DFT-r2SCAN gives manganese molybdate (MnMoO4) (space group I41md) a largest local moment of 3.44 μ_B, a saturation magnetic polarisation Js of 0.91 T, a Fermi-level spin polarization magnitude of 100 % and a magnetic energy difference ΔE = E_other − EFM (lowest-energy other order) of 18 meV per magnetic atom.
DFT-HSE06 predicts that Ba4Lu2O10 (space group P-1) has a calculated energy band gap of 4.7 eV.
DFT-r2SCAN predicts that H6Hf2Sr (space group P4/nmm) has an E_form of -0.5 eV per atom.
r²SCAN+rVV10 predicts that Ag3SbO3 (space group R-3) has a calculated density of 7.79 g/cm³, an E_compound − E_competing phases of 19 meV per atom, an atomisation energy per atom of 3.81 eV per atom and a N(EF) of 0.08 per eV per atom.
PBEsol+DMFT at 600 K with a fixed double counting predicts that Ni9Ge (space group Cmmm) (double counting: fixed, bands: pbesol, kelvin: 600) has a percentage of magnetic-ion-derived states at the poorer edge of the DMFT gap Eg, reported as 0 if Eg is zero or set by a wide band of 0.00 %.
DFT-r2SCAN predicts that Y3MgSn2 (space group Pmc21) (remark: the magnetic order is undecided) has a largest local moment of 0.21 μ_B, a saturation magnetic polarisation Js of 0.10 T, a Fermi-level spin polarization magnitude of 27 % and a magnetic energy difference ΔE = E_other − EFM (lowest-energy other order) of -1 meV per magnetic atom.
DFT-r2SCAN gives the (001) surface of Na3SiB3O8 (space group P-4) a surface formation energy of 0.5 J/m^2.
DFT-r2SCAN gives the (010) face of H15Hf2Sc6 (space group Imm2) a vacuum work function of 2.5 eV.
DFT-r2SCAN predicts that NdYSc2O6 (space group P21/m) (remark: 4f moments left out) has a magnetization M of 0.0 μB per atom.
DFT-r2SCAN gives Mo2N4Ni3 (space group R-3m) an atomic volume of 10 Å3/atom.
DFT-r2SCAN gives AlNiZn2 (space group Pmma) an E_form of -0.3 eV per atom.
DFT-r2SCAN predicts that Cd2O5Zn3 (space group P4/mmm) has a magnetization M of 0.0 μB per atom.
DFT-r2SCAN gives Ge2MoN4 (space group P21/m) a calculated density of 5.44 g/cm³, an E_compound − E_competing phases of 228 meV per atom and an atomisation energy per atom of 4.72 eV per atom.
r²SCAN+rVV10 gives Ag2Be2S5Sn (space group P21) a calculated direct gap Eg^dir of 1.52 eV.
DD-r²SCANH with spin-orbit coupling gives barium carbonate (BaCO3) (space group P-62m) a calculated energy band gap of 7.1 eV.
LAK predicts that P2Si3Zn (space group I-4m2) has an atomic volume of 20 Å3/atom.